DFT results

1. metal-insulator-metal stack (amorphous Al2O3, TaN(001) electrodes, O excess of 4.8 atoms/nm²), Ta atom (bonded to 5 N at 2.22 to 2.28 Å; 1.8 Å from the defect's centre; 4.4 Å into the electrode from the electrode's outer plane) at an N vacancy (4.4 Å into the electrode from the electrode's outer plane) in a stack: PBEsol ΔSCF on r²SCAN geometries (remark: atoms' shifts narrowly missed their lab check; one small model of the interface; the stack has a lower, rebuilt form) ΔEB(Ta 4f) relative to TaF5 vapor (solid referred to the Fermi level, vapor to the vacuum level) -11.67 eV, Ta 4f CLS vs. the average BE in the defect-free electrode interior -0.38 eV, initial-state contribution to the Ta 4f core-level shift relative to the mean line position inside the electrode without the defect -0.42 eV, core-hole relaxation part of the Ta 4f chemical shift with respect to the average line inside the electrode in the pristine structure 0.04 eV